compound & case & method & remark & result \\
\hline
amorphous SiO$_{2}$ surface with 1.4 free OH/nm² & etch step (*O)2SiF2 + HF(g) + HF(g) → (*O)SiF3 + *OH + HF(g) (HF breaking the Si-O back bond, with a second HF as the proton's relay; once the site has reacted with 1 HF), at the silicon atom that originally has 1.58 and 1.58 Å Si-F bonds and 1.59 and 1.60 Å Si-O bonds, losing the 1.60 Å bond, 1.45 nm² per cell & transition-state theory on RPBE//r²SCAN+rVV10 & r2SCAN+rVV10 missed its lab check on barriers; a lower adsorbed state, with the proton already passed, may exist; one patch of a glass that a learned potential made; one site of one small amorphous model; the surface is metastable, as it has a lower form & log10 of the forward rate constant (s⁻¹) at 25 °C, starting from the adsorbed reactant -0.8; log10 of the forward rate constant (s⁻¹) at 250 °C, starting from the adsorbed reactant 4.5 \\
otherwise clean silicon(001)-2×1, strained by −1.5% in-plane & reaction PH2* → PH* + H* (decomposition of an adsorbed fragment; the group's H moves to a surface Si atom that is two bonds from its site, and its P atom bonds to a surface Si atom that is two bonds from its site) at the two atoms of one dimer (Si-PH2 and Si-H), A = 2.29 nm² per surface cell & transition-state theory on r²SCAN+rVV10 & this method missed its lab check on barriers; a bare dimer is flat rather than buckled in some state & log10(k/s⁻¹) at 400 °C 6.8; log10(k/s⁻¹) at 600 °C 8.2; log10(k/s⁻¹) at 800 °C 9.0; log10(k/s⁻¹) at 1000 °C 9.6 \\
(0001)-oriented α-Al$_{2}$O$_{3}$ with a hydroxylated surface, 15.3 bridge-bonded OH per nm² & reaction O-H* + O-BCl2* → (O)2BCl* + HCl (later ligand exchange; following O-H* + BCl3 → O-BCl2* + HCl; the grafted B is bonded to one O of the surface), A = 1.37 nm² per surface cell & transition-state theory on r²SCAN+rVV10 & this method missed its lab check on barriers & log10(k/s⁻¹) at 100 °C 6.4; log10(k/s⁻¹) at 200 °C 7.7; log10(k/s⁻¹) at 300 °C 8.5; log10(k/s⁻¹) at 400 °C 9.1 \\
strained Si$_{0.5}$Ge$_{0.5}$(001)-(2×1):H, lattice-matched in plane to Si (strain −2.0%) & reaction H* + H* → H2(g) (recombinative desorption) at the two atoms of one dimer (Si-H and Ge-H), A = 2.36 nm² per surface cell & transition-state theory on HSE06-D3(BJ)//r²SCAN+rVV10 with a ωB97M-V cluster correction & r2SCAN+rVV10 missed its lab check on barriers; a higher saddle may lie on the way; one random arrangement of the alloy; other bonds change too; the surface rearranged as it relaxed & log10(k/s⁻¹) at 400 °C -4.3; log10(k/s⁻¹) at 600 °C -0.2; log10(k/s⁻¹) at 800 °C 2.4; log10(k/s⁻¹) at 1000 °C 4.2 \\
Ge(111), with one H on each top Ge atom & etch step (*Ge)3GeH + HF(g) + HF(g) → (*Ge)3GeF + HF(g) + H2(g) (HF replacing H, with a second HF as the proton's relay), 1.25 nm² cell & transition-state theory on HSE06-D3(BJ)//r²SCAN+rVV10 with a CCSD(T) cluster correction & r2SCAN+rVV10 missed its lab check on barriers & log10 of the forward rate constant (s⁻¹) at 25 °C, starting from the adsorbed reactant -15.4; log10 of the forward rate constant (s⁻¹) at 250 °C, starting from the adsorbed reactant -3.8; log10 of the forward rate constant (s⁻¹) at 600 °C, starting from the adsorbed reactant 2.3 \\
otherwise H-covered 4H-SiC(0001) with bilayer steps & reaction F* + H* → HF(g) (recombinative desorption) at an atom of a step's edge and the lower terrace's nearest (C-F and Si-H), 2.62 nm² cell & transition-state theory on HSE06-D3(BJ)//r²SCAN+rVV10 & r2SCAN+rVV10 missed its lab check on barriers & log10(k/s⁻¹) at 1100 °C 4.1; log10(k/s⁻¹) at 1350 °C 5.6; log10(k/s⁻¹) at 1600 °C 6.8 \\
β-Si3N4(0001) with 6.0 NH2 and 6.0 NH per nm² & reaction N-H* + SiCl4 → N-SiCl3* + HCl (first ligand exchange), 1.50 nm² cell & transition-state theory on HSE06-D3(BJ)//r²SCAN+rVV10 & r2SCAN+rVV10 missed its lab check on barriers; a lower path may exist & base-10 logarithm of the rate constant (s⁻¹) at 400 °C, with the adsorbed state as the initial state 11.1 \\